Compound	Space group	Case	Functional	Cell volume per atom [Å3/atom]
HfAl2SrO6	P4/mmm	at 3 GPa	DFT-PBE	10.2